Computed values

| crystal | space group | functional | remark | energy of mixing from ZnS and ZnSe in the F-43m structure [meV/atom] |
|---|---|---|---|---|
| Zn2SeS | P-4m2 | PBEsol | doubtful: it includes the strain energy of another functional's geometry | 9.869 |
| Zn4Se3S | P-43m, No. 215 | revPBE | doubtful: it includes the strain energy of another functional's geometry | 7.247 |